{"compound": "diamond cubic Si", "system": "substitutional In paired with substitutional Ga (In_Si–Ga_Si), ground-state structure at each charge state q", "method": "DD-r2SCAN", "relaxation volume of the defect with charge -1, electron chemical potential at the VBM [Å³]": 14.3, "relaxation volume in charge state -1 with the Fermi level at the conduction band minimum [Å³]": 17.1, "dE_f/dε_∥ ((001) biaxial strain, tension positive, charge state -1, E_F = E_VBM) [meV/%]": -112, "lowest slope of formation energy vs. tensile strain among defect orientations, uniaxial stress along [110], charge -1, Fermi level at the valence band maximum [meV/%]": -80, "maximum strain derivative of the defect formation energy over orientations, uniaxial tension along [110], charge state -1, Fermi level at the VBM [meV/%]": -25}
{"compound": "3C-CSi", "system": "Al in an interstitial position (Al_i), at the energy minimum of the migration path", "method": "DFT (r2SCAN)", "remark": "not checked against measurements", "relaxation volume of the defect with charge +3, electron chemical potential at the VBM [Å³]": 11.5, "relaxation volume in charge state +3 with the Fermi level at the conduction band minimum [Å³]": 10.2}